Calculated properties

2D heterostructure copper tungsten sulfide/bismuth selenide
functional: r2SCAN+rVV10 with HSE06 band edges
remark: this method failed a lab check: barrier for holes
VBM of Bi2Se3 relative to Cu2WS4: 0.085 eV

Mn2Pt3Zn (P4/mmm)
functional: r2SCAN + SOC
anisotropy constant K: 0.67 MJ/m³
magnetic anisotropy energy (MAE): 0.18 meV per magnetic atom

tetradymite-type Bi2Te2Se (R-3m), hole carriers
functional: HSE06 + SOC
thermopower at 900 K for a doping level of 1e+18 cm⁻³: -14 uV/K

Ce6Ni6P17 (I-43m)
functional: DFT-r2SCAN
avg. Bader vol. (Ce): 20.4 Å³
avg. Bader vol. (Ni): 13.3 Å³
avg. Bader vol. (P): 18.4 Å³

Li8PbO6 (R-3), interstitial Pb
functional: r2SCAN with HSE06 band edges
emission FWHM at 300 K for electron capture in charge state +4: 0.64 eV

zabuyelite (Li2CO3) (C2/c), temp. 300 K
functional: DFT-r2SCAN
50% quantile of the κ_L-weighted phonon frequency distribution for a 100 nm grain size: 111 cm⁻¹
90% quantile of the κ_L-weighted phonon frequency distribution for a 100 nm grain size: 212 cm⁻¹

Zn2FeV3O8 (R-3m)
functional: DFT-r2SCAN
T_C: 232 K
T_MF: 387 K
spin-wave bandwidth: 124 meV
magnon stiffness constant D: 918 meV Å²
exchange stiffness: 2.5 pJ/m

Hf3Pd4Sb4 (I-42m)
functional: GW (G0W0@r2SCAN)
theoretical E_g^dir: 1.22 eV
theoretical band gap including spin-orbit coupling: 0.73 eV
theoretical spin-orbit-corrected direct band-gap energy: 1.17 eV